compound & symmetry & system & functional & min. optical phonon freq. at Γ (imag. as negative) [cm⁻¹] \\
\hline
trigonal AlGaInAs3 & #156 & - & DFT (PBEsol) & 42.39 \\
Ta2SiGe & Pmmm & - & PET-OMAD-S (machine-learned potential) & -103.5 \\
Zr3Ti3CrN7 & Cm & - & MACE-MPA-0 (machine-learned potential) & 121.1 \\
hexagonal titanium(II) sulfide & #194 & +3% axial strain along [11-20] at fixed cross-section & vdW-DF-C09 & 236.6 \\
tetragonal Ge2TiSnO6 & #99 & - & MACE-MPA-0 (machine-learned potential) & -122.5 \\
TaZrSi2 & R-3m & -1% biaxial strain in the (0001) plane & DFT (PBEsol) & 141.6 \\
rhombohedral ordered Si0.5Ge0.5 & #160 & biaxially strained by +1.6% in the (0001) plane & DFT (PBEsol) & 86.43 \\
CaC2-type barium peroxide & - & - & MACE-MPA-0+D3(BJ) (machine-learned potential) & 170.5 \\